First-principles data

According to r²SCAN+rVV10, In2USnTe4 [P2/m, #10] has a states at the Fermi level of 0.44 per eV per atom. According to r²SCAN+rVV10, Y3Ru2 [I4/mmm, #139] has a states at the Fermi level of 0.44 per eV per atom. According to r2SCAN, Sc14MgZr [Amm2, #38] has a states at the Fermi level of 0.89 per eV per atom. At the r2SCAN level, Ti3NiRh2GaAl2 [Amm2, #38] shows a states at the Fermi level of 0.21 per eV per atom. At the r2SCAN level, Mn3GaC2 [P63/mmc, #194] shows a states at the Fermi level of 0.19 per eV per atom. According to r2SCAN, Sm2Pd2Pb [P4/mbm] has a states at the Fermi level of 0.53 per eV per atom. At the r2SCAN level, Ca3PdZn3 [C2/m, #12] shows a states at the Fermi level of 0.54 per eV per atom. At the r2SCAN level, SmAg2Si2 [I4/mmm] shows a states at the Fermi level of 0.20 per eV per atom. At the r2SCAN level, Sc4AgAu2Zn [R-3m, #166] shows a states at the Fermi level of 0.62 per eV per atom. At the r2SCAN level, ZrTa3C4 [I4/mmm, #139] shows a states at the Fermi level of 0.29 per eV per atom. According to r2SCAN, Sr2MgAg3In4 [P-4m2, #115] has a states at the Fermi level of 0.52 per eV per atom. According to r2SCAN, Cu2FeSe4 [Imma, #74] has a states at the Fermi level of 0.45 per eV per atom. At the r2SCAN level, Fe14ZnGa [Cmmm, #65] shows a states at the Fermi level of 0.49 per eV per atom. According to r2SCAN, HfFeAl4 [Pmma, #51] has a states at the Fermi level of 0.35 per eV per atom. According to r2SCAN, Sc5Mg2Ag2Zn [P4/mbm, #127] has a states at the Fermi level of 0.81 per eV per atom. At the r²SCAN+rVV10 level, YSb2 [Cmce, #64] shows a states at the Fermi level of 0.24 per eV per atom.